DFT results

MPB, on r2SCAN with the gap of HSE06 run on Ba2Bi2TiNb2O12 (R-3m) finished: minimum pitch between two waveguides at 450 nm = 574 nm